| Compound | Method | Remark | Density [g/cm3] | Tensile modulus [GPa] | Mean coordination number | Mean bond length ⟨d⟩ [Å] | Formation energy E_f [eV per atom] |
|---|---|---|---|---|---|---|---|
| GaTe glass (atomic ratio Ga:Te = 19:81) | r2SCAN+rVV10 | a learned potential made the glass | 5.483 | 20.5 | 2.70 | 2.730 | -0.0781 |